Computed values

tetragonal Pt2CuAl4 (I4/mmm) by DFT-HSE06 → calculated energy gap 0.00 eV
monoclinic Cu2SiS3, at 10 GPa by DFT-PBEsol → directional harmonic mean hole mass ⟨1/mh*⟩⁻¹ 0.556 m_e
V2MoSn (Ama2), -1.5% biaxial strain in the (010) plane by DFT-PBEsol (remark: doubtful: the average over energy may be far from the value at the Fermi level itself, and can even change the other way) → near-Fermi-level density of states (DOS, window half-width ≈ 0.2 eV) 0.633 states/eV per atom
CuCr4AlSe8 (F-43m), -1% uniaxial strain along [110] by DFT-PBEsol → magnetization M 0.85 μ_B/atom
tetragonal RbCuCoTe2 (I-4m2), on the lattice of RbCuMnTe2 by PBEsol+DMFT → max. long-lived d moment (PM state) 2.854 μ_B, max. instantaneous d moment 2.890 μ_B
rhombohedral ordered C3Ge1.5Si2.5 (R3m) by DFT-PBEsol → calculated energy gap 0.00 eV
Cu2SnTe3 (Imm2) by PET-OMat-S (machine-learned potential) → V/N 29.4 Å³/atom
orthorhombic indium antimonide (InSb) (Cmcm) by DFT-PBEsol → near-Fermi-level density of states (DOS, window half-width ≈ 0.4 eV) 0.380 states/eV per atom
monoclinic Rb2LiI3Br6 (C2/m) by mBEEF (remark: doubtful) → directional harmonic mean hole mass ⟨1/mh*⟩⁻¹ 2.628 m_e
cubic TiPt4Cu (F-43m) by MACE-MPA-0 (machine-learned potential) → E_form -0.23 eV/atom
trigonal ScGaSi2 (P-3m1) by r2SCAN+SOC → V/N 17.7 Å³/atom
AuCu5 (Pmmn), +0.75% uniaxial strain along [001] by PET-OMat-S (machine-learned potential) → strain-induced change in total energy 0.204 meV/atom, axial stress under uniaxial loading (tensile positive) 0.685 GPa
monoclinic BeAs2 (C2/c), -0.8% biaxial strain in the (001) plane by DFT-PBEsol → V/N 18.6 Å³/atom
tetragonal Cd2GeS4 (I-42m) by DFT-PBEsol → single-crystal elastic constant C13 29.54 GPa, single-crystal elastic constant C33 43.06 GPa, single-crystal elastic constant C44 23.00 GPa, VRH Poisson's ratio 0.308, polycrystalline longitudinal elastic wave velocity vl 3.564 km/s, shear sound speed (polycrystalline) 1.878 km/s
trigonal Mg2SnS2Te (P3m1) by TASK → directional harmonic mean hole mass ⟨1/mh*⟩⁻¹ 0.600 m_e
hexagonal HfZnGa (P6_3/mmc) by DFT-PBEsol → single-crystal elastic constant C33 190.6 GPa, single-crystal elastic constant C44 105.5 GPa, VRH Poisson's ratio 0.228, polycrystalline longitudinal elastic wave velocity vl 4.780 km/s, shear sound speed (polycrystalline) 2.836 km/s, Debye temperature from elastic wave velocities 368.8 K
monoclinic SrTi3O7 (P2_1/m), -1% uniaxial strain along [100] by DFT-PBEsol → V/N 12.0 Å³/atom
hexagonal Nb4GaC2Sb (P-6m2), at 3 GPa by TM → V/N 14.7 Å³/atom
tetragonal Rb2CaMgSb2 (P-4m2), -0.5% uniaxial strain along [001] by DFT-PBEsol (remark: doubtful) → directional harmonic mean hole mass ⟨1/mh*⟩⁻¹ 0.818 m_e
orthorhombic BaSrHfS4 (Cmmm) by DFT-r2SCAN (remark: doubtful) → directional harmonic mean hole mass ⟨1/mh*⟩⁻¹ 0.877 m_e
Gd2O3 (P63/mmc) by LC-ωPBE → calculated energy gap 9.40 eV [measured: Gd2O3 (Ia-3): band gap = 5.3 eV (approximate)]
hexagonal antimony trioxide (Sb2O3) (P6_3mc), at 12 GPa by MS-B86bl → directional harmonic mean hole mass ⟨1/mh*⟩⁻¹ 0.705 m_e
rhombohedral MoCo3Si4 (R3) by BLYP → near-Fermi-level density of states (DOS, window half-width ≈ 0.2 eV) 0.759 states/eV per atom
rhombohedral PbHgSSe (R-3m) by DFT-PBEsol → E_form -0.31 eV/atom
Ba3MgFe2O9 (P-3m1) by AM05 → magnetization M 0.00 μ_B/atom
hexagonal Hf2CrN (P6_3/mmc) by PBEsol+DMFT (remark: not the ground state) → max. long-lived d moment (PM state) 3.599 μ_B, max. instantaneous d moment 3.849 μ_B
orthorhombic ordered AlP0.25As0.75 (Amm2) by DFT-PBEsol → me* 0.30 m_e
tetragonal PtTi4Al5 (P4/m), +2.4% uniaxial strain along [001] by DFT-r2SCAN → V/N 15.8 Å³/atom
trigonal Cu2GaAlO4 (P-3m1), -0.8% biaxial strain in the (0001) plane by DFT-r2SCAN → strain-induced change in total energy 1.614 meV/atom
orthorhombic NbNi2Al8 (Immm), +4.5% biaxial strain in the (100) plane by DFT-r2SCAN (remark: doubtful: the average over energy may be far from the value at the Fermi level itself, and can even change the other way) → near-Fermi-level density of states (DOS, window half-width ≈ 0.4 eV) 0.300 states/eV per atom
Y4ZnPdAu2Al8 (Cm), +1.5% uniaxial strain along [001] by DFT-r2SCAN → V/N 19.2 Å³/atom
hexagonal Ti2CuAl3 (P6_3/mmc), +2.4% shear strain between [11-20] and [0001] by DFT-PBEsol → near-Fermi-level density of states (DOS, window half-width ≈ 0.4 eV) 0.817 states/eV per atom, spin polarisation in the vicinity of the Fermi level -6.22 %, largest local magnetic moment (spin contribution) 0.264 μ_B, strain-induced change in total energy 2.327 meV/atom, shear stress τ 2.099 GPa